Simulation summary

MgCO3 (space group P321) (+1% uniaxial strain along [0001]) was studied in B1WC, where its calculated band gap equals 6.6 eV.
SrLaCu2As2 (space group #164) was studied in PET-OMat-S (machine-learned potential), where its lowest optical phonon at the zone centre (negative if imaginary) equals 86.23 cm⁻¹.